β-Si3N4, N antisite on the Si site, charge 0, C1 symmetry, local vibrational mode: the 2nd highest of 3 found about its light atoms, in a phonon gap; RPBE at r2SCAN's lattice (remark: its lab check passed, but had no case like this; further local modes may be missing); harmonic wavenumber 790 cm-1
Si(001)-2×1 with adsorbed H on all spectator sites, band of the symmetric Si-H stretch of SiH3 bonded to Ge (2 modes per cell) at the reacting site after the step Si2H6(g) → SiH3* + SiH3* (at neighbouring atoms of two dimers in one row (bare Ge and bare Ge)), A_cell = 2.4 nm²; r2SCAN+rVV10 (remark: the product may have lower forms); harmonic wavenumber (intensity-weighted mean) 2198 cm-1; anharmonic wavenumber (Morse estimate) 2120 cm-1; harmonic wavenumber with D in place of H 1563 cm-1
OH-terminated α-cristobalite SiO2(101) with 4.9 single Si-OH groups per nm², band of the rock of CH3 bonded to N (the 4th highest in wavenumber of 5 such; 4 modes per cell) at the reacting site after the step O-H* + SiMe2(NMe2)2 → O-SiMe(NMe2)2* + CH4, A_cell = 1.6 nm²; rev-vdW-DF2 (remark: such values missed their lab check in r2SCAN+rVV10; the product may have lower forms); harmonic wavenumber (intensity-weighted mean) 1072 cm-1